DFT results

PBEsol ΔSCF on r²SCAN+rVV10 geometries run on Ir(111)-(2×2)-O (θ = 1/4, fcc sites), F atom (in F2S; bonded to S; one of 2 alike) of reacted SF4 (split into F2OS (with O from the slab, on Ir) and 2 × F (on Ir)), coverage 0.98 per nm² (remark: not checked against measurements; other products may be lower) finished: ΔE_B(F 1s) + Φ(adsorbate-free surface), relative to the average over 4 F bonded to S in gaseous SF4 = -2.31 eV
r²SCAN ΔSCF on r²SCAN+rVV10 geometries run on hydroxylated wurtzite ZnO(10-10) with 3.0 terminal OH, 3.0 bridging OH and 3.0 H2O per nm², F atom (in C5HF6O2; bonded to C; one of 6 alike) of reacted hexafluoroacetylacetone (enol) (split into C5HF6O2 (on Zn) and H (on O)), coverage 0.75 per nm² (remark: not checked against measurements; other products may be lower) finished: F 1s chemical shift relative to F bonded to C in gas-phase Hhfac, mean over 6 alike atoms = -1.37 eV, initial-state part of the F 1s shift (relative to F bonded to C in gaseous Hhfac, a mean over 6 such atoms) = -0.32 eV, final-state (screening) part of the F 1s shift (relative to F bonded to C in gaseous Hhfac, a mean over 6 such atoms) = -1.05 eV
r²SCAN ΔSCF on r²SCAN+rVV10 geometries run on hydrogen-passivated Si(100)-2×1 surface with a single H on every dimer atom, F atom (bonded to Si of the surface) of reacted hexafluorobutadiene (split into C4F5 (on Si) and F (on Si)), coverage 0.85 per nm² (remark: not checked against measurements; other products may be lower) finished: F 1s core-electron binding-energy shift relative to molecular C4F6 in the gas phase, F bound to C at 1.35 Å = -3.21 eV, initial-state part of the F 1s shift (relative to F bonded to C in gaseous C4F6, F-C 1.35 Å) = -1.23 eV, final-state (screening) part of the F 1s shift (relative to F bonded to C in gaseous C4F6, F-C 1.35 Å) = -1.98 eV
PBEsol ΔSCF on r²SCAN geometries run on wurtzite GaN in P63mc, no. 186, F–Sc defect pair (F_{N}–Sc_{Ga}), charge +2, atom: F with 1 Sc at 2.09 Å and 3 Ga at 2.19 to 2.31 Å, part of the defect (remark: such values missed their lab check, which had only other elements) finished: F 1s core-level binding energy shift relative to substitutional F on the N site in charge state +2 = 0.47 eV
r²SCAN ΔSCF on r²SCAN+rVV10 geometries run on bare Al(111), F atom (bonded to Al of the surface; one of 2 alike) of reacted NF3 (split into N (on Al) and 3 × F (on Al)), coverage 0.91 per nm² (remark: not checked against measurements; other products may be lower) finished: ΔBE(F 1s) vs. F bonded to N in NF3(g) (adsorbate-free surface work function Φ added) = -6.40 eV, F 1s BE shift, initial-state part (adsorbate-free surface WF added, reference: F bonded to N in gas-phase NF3) = -4.14 eV, F 1s BE shift due to final-state effects, referenced to F bound to N in NF3 vapor (WF of the adsorbate-free surface added to the BE) = -2.26 eV
HSE06 ΔSCF on r²SCAN+rVV10 geometries run on hydroxylated m-ZrO2(-111) slab with 4.5 bridge-bonded OH per nm² of surface, F atom (bonded to N; one of 3 alike) of intact adsorbed NF3, coverage 0.75 per nm² (remark: not checked against measurements; at best metastable, as a reacted form is lower; less sure, as electrons probably drifted into a level that the hole pulls down) finished: F 1s binding energy shift relative to F bonded to N in gas-phase NF3 = -1.29 eV
HSE06 ΔSCF on r²SCAN+rVV10 geometries run on hydroxylated monoclinic HfO2(-111), with 2.3 terminal OH, 2.3 bridging OH and 2.3 H2O per nm², F atom (bonded to Mo, and to Hf of the surface; accepting an H bond from O; F-Mo 2.12 Å, F-surface Hf 2.16 Å; one of 2 alike) of intact adsorbed MoF6, coverage 0.76 per nm² (remark: not checked against measurements; a bond of the surface opens) finished: F 1s binding energy shift relative to F bonded to Mo in gas-phase MoF6 = -3.63 eV
HSE06 ΔSCF on r²SCAN+rVV10 geometries run on hydroxylated anatase TiO2(001), with 4.7 terminal OH per nm², F atom (bonded to Xe, and to Ti of the surface) of intact adsorbed XeF2, coverage 0.78 per nm² (remark: not checked against measurements; the real surface's full reconstruction is left out; at best metastable, as a reacted form is lower; less sure, as electrons probably drifted into a level that the hole pulls down) finished: F 1s binding energy shift relative to F bonded to Xe in gas-phase XeF2 = -0.54 eV
HSE06 ΔSCF on r²SCAN+rVV10 geometries run on hydroxylated cubic bixbyite In2O3(111) (3.4 bridging OH/nm²), F atom (in F5Mo; bonded to Mo, and to In of the surface) of reacted MoF6 (split into F5MoO (with O from the slab, on In) and F (on In)), coverage 0.56 per nm² (remark: not checked against measurements; other products may be lower) finished: F 1s binding energy shift relative to F bonded to Mo in gas-phase MoF6 = -3.97 eV
PBEsol ΔSCF on r²SCAN+rVV10 geometries run on pristine C54 TiSi2(001), F atom (bonded to C, and to Ti of the surface) of intact adsorbed CH3F, coverage 0.64 per nm² (remark: not checked against measurements; the thin slab distorts; the surface is metastable, as it has a lower form) finished: ΔBE(F 1s) vs. F bonded to C in CH3F(g) (adsorbate-free surface work function Φ added) = -1.47 eV
r²SCAN ΔSCF on r²SCAN+rVV10 geometries run on TiN(111) with NH adsorbed at 100% of the lattice positions that the next N atoms would occupy, F atom (in F2HN, which has no bond to the surface; bonded to N; one of 2 alike) of reacted NF3 (split into F2HN (with H from the slab, with no bond to the surface) and F (on Ti)), coverage 1.08 per nm² (remark: not checked against measurements; an idealized termination; other products may be lower; a charge-transfer final state, so the main line may lie higher) finished: ΔBE(F 1s) vs. F bonded to N in NF3(g) (adsorbate-free surface work function Φ added) = -5.83 eV, F 1s BE shift due to final-state effects, referenced to F bound to N in NF3 vapor (WF of the adsorbate-free surface added to the BE) = -3.31 eV
r²SCAN ΔSCF on r²SCAN+rVV10 geometries run on bare β-Si3N4 (0001) surface, F atom (bonded to Si of the surface) of reacted BF3 (split into BF2 (on N and Si) and F (on Si)), coverage 0.67 per nm² (remark: not checked against measurements; the surface is metastable, as it has a lower form; other products may be lower) finished: F 1s binding energy shift relative to F bonded to B in gas-phase BF3 = -2.88 eV, F 1s binding-energy shift excluding final-state relaxation, relative to F bound to B in gaseous BF3 = -0.65 eV, screening contribution to the F 1s binding energy shift with respect to F bound to B in gaseous BF3 = -2.23 eV